DFT results

formula	symmetry	case	theory	remark	formation energy [eV]
OsSe₂	Pa-3, cubic	neutral osmium antisite on the selenium site, supercell of 24 atoms, under osmium-rich conditions	PET-OMAD-S (machine-learned potential)	-	2.96
Hf3Zr4Sn	Pmm2	neutral Hf vacancy (site 3 of 3), 32-atom cell, from the pure elements	PBE	-	2.55
Sn₃MgO₄	Pmm2, orthorhombic	neutral vacancy on the oxygen sublattice (next to 2 Mg and 2 Sn), pure-element reservoirs, 32-atom supercell	PBEsol+D3(BJ)	doubtful: it includes the strain energy of another functional's geometry	4.77
PtSnTe₄	P2/m, monoclinic	neutral vacancy on the tellurium sublattice (next to 1 Pt and 2 Sn), pure-element reservoirs, 24-atom supercell	MACE-MPA-0 (machine-learned potential)	-	0.77
SnGeSi₂C₄	Pm, monoclinic	neutral vacancy on the carbon sublattice (next to 1 Ge, 1 Si and 2 Sn), pure-element reservoirs, 32-atom supercell	PBE	doubtful: it includes the strain energy of another functional's geometry	0.79
Sn₃Pt₂	P6₃/mmc, hexagonal	neutral tin antisite on the platinum site, supercell of 30 atoms, under platinum-rich conditions	PBE	doubtful: it includes the strain energy of another functional's geometry	3.25
Al5PAs3Sb	P1	neutral Al interstitial, 30-atom cell, from the pure elements	PBEsol	-	2.61
Hf2N2S	Immm	neutral S vacancy, 25-atom cell, from the pure elements	MACE-MPA-0 (machine-learned potential)	-	3.74
NiRuZrSi₂	I-4m2, tetragonal	neutral vacancy on the nickel sublattice, pure-element reservoirs, 25-atom supercell	r²SCAN	-	2.33
Al₂ScN₃	P3m1, trigonal	neutral nitrogen antisite on the aluminum site (site 2 of 2), pure-element reservoirs, 24-atom supercell	PBE	doubtful: it includes the strain energy of another functional's geometry	8.81
sillimanite (Al₂SiO₅)	-	neutral vacancy on the oxygen sublattice (next to 3 Al), pure-element reservoirs, 32-atom supercell	r²SCAN	-	7.22
Ti2W3CN4	P3m1	neutral W-on-Ti antisite (site 1 of 2), 40-atom cell, from the pure elements	r²SCAN	doubtful: it includes the strain energy of another functional's geometry	1.80